Calculated properties

bond scission of adsorbed PH2 that gives PH* and H* on iridium (111) by harmonic transition-state theory on rev-vdW-DF2 (remark: this method missed its lab check on barriers) => log₁₀ of the forward rate constant k_f (s⁻¹) at 200 °C 10.8, log₁₀ of the forward rate constant k_f (s⁻¹) at 300 °C 11.2, log₁₀ of the forward rate constant k_f (s⁻¹) at 400 °C 11.4, log10 of the reverse rate coefficient in s⁻¹ per surface site at 300 °C, for unit coverages of the reacting species 5.2
CH2* + O* → CH* + OH* on Ru(0001) by harmonic transition-state theory on optB88-vdW//rev-vdW-DF2 (remark: the same calculation in rev-vdW-DF2 missed its lab check on barriers) => base-10 logarithm of the per-site forward rate constant in s⁻¹ at 200 °C and unit coverages 0.0, base-10 logarithm of the per-site forward rate constant in s⁻¹ at 300 °C and unit coverages 2.3, base-10 logarithm of the per-site forward rate constant in s⁻¹ at 400 °C and unit coverages 4.0, log10 of the reverse rate coefficient in s⁻¹ per surface site at 300 °C, for unit coverages of the reacting species 3.3
CCCCC* → CCC* + C2* on Al/Sc-terminated Al3Sc(111) by harmonic transition-state theory on r²SCAN+rVV10//rev-vdW-DF2 (remark: the same calculation in rev-vdW-DF2 missed its lab check on barriers; the surface itself rearranges) => log₁₀ of the forward rate constant k_f (s⁻¹) at 200 °C -0.6, log₁₀ of the forward rate constant k_f (s⁻¹) at 300 °C 1.8, log₁₀ of the forward rate constant k_f (s⁻¹) at 400 °C 3.5, log10 of the reverse rate coefficient in s⁻¹ per surface site at 300 °C, for unit coverages of the reacting species -0.6
reaction HCl* → Cl* + H* on Si-terminated C54-TiSi2(111) precovered with 8.8 Si per nm², supercell area of 1.36 nm² by harmonic transition-state theory on rev-vdW-DF2 (remark: this method missed its lab check on clean surfaces' barriers) => log₁₀ of the forward rate constant k_f (s⁻¹) at 200 °C 9.1, log₁₀ of the forward rate constant k_f (s⁻¹) at 300 °C 9.6, log₁₀ of the forward rate constant k_f (s⁻¹) at 400 °C 9.9, log10 of the reverse rate coefficient in s⁻¹ per surface site at 300 °C, for unit coverages of the reacting species 2.3, log10 of the reaction probability per incident gas molecule at 300 °C -2.5
bond scission of adsorbed SiH2F that gives SiH2* and F* on molybdenum (111) by harmonic transition-state theory on r²SCAN+rVV10//rev-vdW-DF2 (remark: the same calculation in rev-vdW-DF2 missed its lab check on barriers) => log₁₀ of the forward rate constant k_f (s⁻¹) at 200 °C 8.2, log₁₀ of the forward rate constant k_f (s⁻¹) at 300 °C 9.1, log₁₀ of the forward rate constant k_f (s⁻¹) at 400 °C 9.7, log10 of the reverse rate coefficient in s⁻¹ per surface site at 300 °C, for unit coverages of the reacting species 7.4
CH2CO* fragmentation step giving CH2* + CO* on an Rh(211) slab by harmonic transition-state theory on rev-vdW-DF2 (remark: this method missed its lab check on barriers) => log₁₀ of the forward rate constant k_f (s⁻¹) at 200 °C 10.7, log₁₀ of the forward rate constant k_f (s⁻¹) at 300 °C 11.4, log₁₀ of the forward rate constant k_f (s⁻¹) at 400 °C 11.9, log10 of the reverse rate coefficient in s⁻¹ per surface site at 300 °C, for unit coverages of the reacting species 3.4, log10 of the reaction probability per incident gas molecule at 300 °C 0.0
H atom transfer from adsorbed CH3NCH2 to the Si-terminated (112) surface of tetragonal MoSi2, leaving CH2NCH2* by harmonic transition-state theory on optB88-vdW//rev-vdW-DF2 (remark: the same calculation in rev-vdW-DF2 missed its lab check on barriers) => log₁₀ of the forward rate constant k_f (s⁻¹) at 200 °C 6.3, log₁₀ of the forward rate constant k_f (s⁻¹) at 300 °C 7.4, log₁₀ of the forward rate constant k_f (s⁻¹) at 400 °C 8.2, log10 of the reverse rate coefficient in s⁻¹ per surface site at 300 °C, for unit coverages of the reacting species 3.2, log10 of the reaction probability per incident gas molecule at 300 °C 0.0
reaction AlH2(dmap)* → AlH2* + dmap* on Cu(111), dmap: 1-dimethylamino-2-propoxide by harmonic transition-state theory on RPBE//rev-vdW-DF2 (remark: only an estimate, as no saddle converged; further bonds break past the saddle) => log₁₀ of the forward rate constant k_f (s⁻¹) at 200 °C -9.8, log₁₀ of the forward rate constant k_f (s⁻¹) at 300 °C -5.9, log₁₀ of the forward rate constant k_f (s⁻¹) at 400 °C -3.1, log10 of the reverse rate coefficient in s⁻¹ per surface site at 300 °C, for unit coverages of the reacting species 11.2, log10 of the reaction probability per incident gas molecule at 300 °C -19.0
surface step RuCl2(CO)3* + AlCl2* → RuCl(CO)3* + AlCl3* on the aluminum-terminated (100) face of RuAl by harmonic transition-state theory on r²SCAN+rVV10//rev-vdW-DF2 (remark: the same calculation in rev-vdW-DF2 missed its lab check on barriers; no saddle, as the path falls straight to the products) => base-10 logarithm of the per-site forward rate constant in s⁻¹ at 200 °C and unit coverages 11.1, base-10 logarithm of the per-site forward rate constant in s⁻¹ at 300 °C and unit coverages 11.3, base-10 logarithm of the per-site forward rate constant in s⁻¹ at 400 °C and unit coverages 11.5, log10 of the reverse rate coefficient in s⁻¹ per surface site at 300 °C, for unit coverages of the reacting species 0.8
reaction O2* → 2 O* on Ru/Si-terminated CsCl-type RuSi(110) by harmonic transition-state theory on rev-vdW-DF2 (remark: this method missed its lab check on barriers; it probably has a faster way to split; no saddle was found on the path) => log₁₀ of the forward rate constant k_f (s⁻¹) at 200 °C 13.0, log₁₀ of the forward rate constant k_f (s⁻¹) at 300 °C 13.1, log₁₀ of the forward rate constant k_f (s⁻¹) at 400 °C 13.1, log10 of the reverse rate coefficient in s⁻¹ per surface site at 300 °C, for unit coverages of the reacting species -18.8, log10 of the reaction probability per incident gas molecule at 300 °C 0.0
the reaction Al(CH3CH(CH2)CH3)2* + Ta(CH3)3Cl2* → Al(CH3CH(CH2)CH3)2Cl* + Ta(CH3)3Cl* on Al-terminated Al3Ta(110) by harmonic transition-state theory on RPBE//rev-vdW-DF2 (remark: an adsorbed state has a lower form, perhaps behind a barrier; a lower minimum lies just before the saddle; further bonds break past the saddle) => base-10 logarithm of the per-site forward rate constant in s⁻¹ at 200 °C and unit coverages 5.8, base-10 logarithm of the per-site forward rate constant in s⁻¹ at 300 °C and unit coverages 6.4, base-10 logarithm of the per-site forward rate constant in s⁻¹ at 400 °C and unit coverages 6.8
CO2(a) → CO(a) + O(a) on IrAl(110)-Al/Ir by harmonic transition-state theory on r²SCAN+rVV10//rev-vdW-DF2 (remark: the same calculation in rev-vdW-DF2 missed its lab check on barriers) => log₁₀ of the forward rate constant k_f (s⁻¹) at 200 °C 10.9, log₁₀ of the forward rate constant k_f (s⁻¹) at 300 °C 11.4, log₁₀ of the forward rate constant k_f (s⁻¹) at 400 °C 11.8, log10 of the reverse rate coefficient in s⁻¹ per surface site at 300 °C, for unit coverages of the reacting species -1.8, log10 of the reaction probability per incident gas molecule at 300 °C -0.2
elementary step CNH2* → CNH* + H* on the N-terminated (10-11) surface of ε-phase TaN by harmonic transition-state theory on r²SCAN+rVV10//rev-vdW-DF2 (remark: the same calculation in rev-vdW-DF2 missed its lab check on barriers) => log₁₀ of the forward rate constant k_f (s⁻¹) at 200 °C 2.5, log₁₀ of the forward rate constant k_f (s⁻¹) at 300 °C 4.3, log₁₀ of the forward rate constant k_f (s⁻¹) at 400 °C 5.6, log10 of the reverse rate coefficient in s⁻¹ per surface site at 300 °C, for unit coverages of the reacting species -4.5
AlH(CH3)2(ads) + Ti(CH3)Cl3(ads) → AlH(CH3)2Cl(ads) + Ti(CH3)Cl2(ads) on Al-terminated γ-TiAl(110) by harmonic transition-state theory on RPBE//rev-vdW-DF2 => base-10 logarithm of the per-site forward rate constant in s⁻¹ at 200 °C and unit coverages 2.5, base-10 logarithm of the per-site forward rate constant in s⁻¹ at 300 °C and unit coverages 4.4, base-10 logarithm of the per-site forward rate constant in s⁻¹ at 400 °C and unit coverages 5.7
reaction of adsorbed NH3 with adsorbed O to give adsorbed NH2 and adsorbed OH on Ni-terminated δ-Ni2Si(100), indexed with b < a < c by harmonic transition-state theory on optB88-vdW//rev-vdW-DF2 (remark: the same calculation in rev-vdW-DF2 missed its lab check on barriers) => base-10 logarithm of the per-site forward rate constant in s⁻¹ at 200 °C and unit coverages 5.6, base-10 logarithm of the per-site forward rate constant in s⁻¹ at 300 °C and unit coverages 6.6, base-10 logarithm of the per-site forward rate constant in s⁻¹ at 400 °C and unit coverages 7.3, log10 of the reverse rate coefficient in s⁻¹ per surface site at 300 °C, for unit coverages of the reacting species 8.3
*SiH2F2 → *SiHF2 + *H on NiSi2(111) (Si-terminated) by harmonic transition-state theory on RPBE//rev-vdW-DF2 => log₁₀ of the forward rate constant k_f (s⁻¹) at 200 °C 5.0, log₁₀ of the forward rate constant k_f (s⁻¹) at 300 °C 6.1, log₁₀ of the forward rate constant k_f (s⁻¹) at 400 °C 6.9, log10 of the reverse rate coefficient in s⁻¹ per surface site at 300 °C, for unit coverages of the reacting species 2.5, log10 of the reaction probability per incident gas molecule at 300 °C -10.0
elementary step CCCC(CF)O* + * → CCCC(C)O* + F* on θ-CuAl2(001) with Al termination by harmonic transition-state theory on r²SCAN+rVV10//rev-vdW-DF2 (remark: the same calculation in rev-vdW-DF2 missed its lab check on barriers; the surface itself rearranges) => log₁₀ of the forward rate constant k_f (s⁻¹) at 200 °C 12.7, log₁₀ of the forward rate constant k_f (s⁻¹) at 300 °C 12.8, log₁₀ of the forward rate constant k_f (s⁻¹) at 400 °C 12.9, log10 of the reverse rate coefficient in s⁻¹ per surface site at 300 °C, for unit coverages of the reacting species -5.4
SiCl2SiCl3* → SiCl3* + SiCl2* on Si-terminated IrSi(011) (b < a < c) by harmonic transition-state theory on rev-vdW-DF2 (remark: this method missed its lab check on barriers; the barrier may be too low, as DFT didn't follow the whole path) => log₁₀ of the forward rate constant k_f (s⁻¹) at 200 °C 8.9, log₁₀ of the forward rate constant k_f (s⁻¹) at 300 °C 9.6, log₁₀ of the forward rate constant k_f (s⁻¹) at 400 °C 10.1, log10 of the reverse rate coefficient in s⁻¹ per surface site at 300 °C, for unit coverages of the reacting species -2.4
reaction SiCl* → Cl* + Si* on Si-terminated MnP-type RhSi(011) (axes b < a < c) by harmonic transition-state theory on optB88-vdW//rev-vdW-DF2 (remark: the same calculation in rev-vdW-DF2 missed its lab check on barriers) => log₁₀ of the forward rate constant k_f (s⁻¹) at 200 °C 8.0, log₁₀ of the forward rate constant k_f (s⁻¹) at 300 °C 8.7, log₁₀ of the forward rate constant k_f (s⁻¹) at 400 °C 9.3, log10 of the reverse rate coefficient in s⁻¹ per surface site at 300 °C, for unit coverages of the reacting species 5.5
surface reaction MoO2(NH)Br(ads) → MoO2NBr(ads) + H(ads) on the Mo/N-terminated (001) plane of β-Mo2N by harmonic transition-state theory on RPBE//rev-vdW-DF2 (remark: the program warned about an electronic state) => log₁₀ of the forward rate constant k_f (s⁻¹) at 200 °C -2.2, log₁₀ of the forward rate constant k_f (s⁻¹) at 300 °C 0.5, log₁₀ of the forward rate constant k_f (s⁻¹) at 400 °C 2.4
Ti(HF)(NH)F3* → Ti(NH)F3* + HF* on N/Ti-terminated TiN(100) by harmonic transition-state theory on rev-vdW-DF2 (remark: this method missed its lab check on barriers; freeing the products takes more than this barrier; a reactant or product has no intact minimum) => log₁₀ of the forward rate constant k_f (s⁻¹) at 200 °C 10.1, log₁₀ of the forward rate constant k_f (s⁻¹) at 300 °C 10.6, log₁₀ of the forward rate constant k_f (s⁻¹) at 400 °C 11.0